Calculations on the Zr-N pair (Zr_Hf–Nᵢ) in baddeleyite-type hafnium dioxide (charge 0, spin 1/2, about C1 symmetry, nucleus: O with 1 Zr at 2.05 Å and 2 Hf at 2.06 to 2.10 Å, 3.67 Å from the atom with the most spin) with HSE06 (remark: this charge is never the stable one) yield a ¹⁷O A_iso of -2.45 MHz, a ¹⁷O anisotropic HFCC A_aniso (A∥ = A_iso + 2A_aniso) of -1.59 MHz, a CQ(¹⁷O) of -0.95 MHz, an asymmetry parameter of the electric-field-gradient (EFG) tensor of 0.61, a Voronoi spin population of the atom of 0.008 electrons and a net p-electron spin within the atom's projector augmented-wave sphere of 0.007 electrons.
Calculations on the Mg-Mg pair (MgAl–MgAl) in θ-aluminium oxide (charge 0, spin 1, on the Al site with 6 O at a mean 1.93 Å and the Al site with 6 O at a mean 1.93 Å, about Ci symmetry, nucleus: O with 3 Al at 1.76 to 1.89 Å, 2.95 Å from the atom with the most spin, mean of 2 alike) with DD-PBE0 on HSE06 geometries yield a ¹⁷O A_iso of -2.38 MHz, a ¹⁷O anisotropic HFCC A_aniso (A∥ = A_iso + 2A_aniso) of -2.02 MHz, a CQ(¹⁷O) of 2.73 MHz and a Voronoi spin population of the atom of 0.020 electrons.
With DD-PBE0 on HSE06 geometries, we obtain for the C-Hf pair (CO–HfZr) in baddeleyite (zirconium oxide) (charge +3, spin 1/2, on the O site with 3 Zr at a mean 2.09 Å, about C1 symmetry, nucleus: O with 3 Zr at 2.14 to 2.20 Å and 1 Hf at 2.30 Å, 2.54 Å from the atom with the most spin) a ¹⁷O A_iso of -12.8 MHz, a ¹⁷O anisotropic HFCC A_aniso (A∥ = A_iso + 2A_aniso) of -3.10 MHz, a CQ(¹⁷O) of -1.05 MHz and a Voronoi spin population of the atom of 0.024 electrons.